## monoclinic K$_2$S$_4$SrTh (space group P2/m)
HSE results
calculated lowest direct bandgap: 3.26 eV
calculated E$_g$ (with SOC): 3.24 eV
calculated smallest same-k valence-to-conduction gap with SOC: 3.24 eV

## monoclinic Fe$_3$MnTe$_4$ (space group Cm)
HSE results
calculated lowest direct bandgap: 1.51 eV
calculated E$_g$ (with SOC): 1.33 eV

## C8H8N6NiS2 (space group P21/c)
HSE results
calculated lowest direct bandgap: 4.19 eV

## triclinic C$_{12}$H$_8$AgF$_6$N$_6$P (space group P$\bar{1}$)
HSE results
calculated lowest direct bandgap: 1.62 eV
calculated E$_g$ (with SOC): 1.59 eV

## monoclinic Co$_4$MgO$_8$ (space group C2/m)
HSE results
calculated lowest direct bandgap: 2.57 eV

## triclinic C$_{13}$H$_{14}$BrN$_3$O$_2$ (space group P$\bar{1}$)
r2SCAN+rVV10 results
calculated lowest direct bandgap: 3.50 eV

## monoclinic Hf$_2$LiNa$_3$O$_6$ (space group C2/m)
HSE results
calculated lowest direct bandgap: 6.60 eV
calculated E$_g$ (with SOC): 6.47 eV
calculated smallest same-k valence-to-conduction gap with SOC: 6.58 eV

## monoclinic CrF$_8$NaSr$_2$ (space group P2$_1$/c)
HSE results
calculated lowest direct bandgap: 5.95 eV

## SrTh(PO4)2 (space group C2)
HSE results
calculated lowest direct bandgap: 7.05 eV
calculated E$_g$ (with SOC): 7.04 eV
calculated smallest same-k valence-to-conduction gap with SOC: 7.07 eV

## monoclinic AgAl$_2$ITe$_3$ (space group Cm)
HSE results
calculated lowest direct bandgap: 2.05 eV
calculated E$_g$ (with SOC): 1.99 eV
calculated smallest same-k valence-to-conduction gap with SOC: 1.99 eV

## tetragonal AcF$_8$LaLi$_2$ (space group I$\bar{4}$)
r²SCAN results
calculated lowest direct bandgap: 7.55 eV
calculated E$_g$ (with SOC): 7.35 eV

## triclinic C$_{12}$H$_{13}$NO$_4$ (space group P$\bar{1}$)
HSE results
calculated lowest direct bandgap: 3.47 eV
calculated E$_g$ (with SOC): 3.11 eV

## HoCl₂F (space group Immm, orthorhombic)
HSE results
remark: 4f levels left out
calculated lowest direct bandgap: 5.96 eV

## trigonal F$_9$Na$_2$PuRb$_3$ (space group P$\bar{3}$m1)
HSE results
calculated lowest direct bandgap: 3.86 eV

## monoclinic CsRbSSe$_2$Si (space group C2/m)
HSE results
calculated lowest direct bandgap: 3.56 eV
calculated E$_g$ (with SOC): 3.50 eV

## tetragonal Gd$_2$GeMoO$_8$ (space group I$\bar{4}$)
HSE results
calculated lowest direct bandgap: 4.05 eV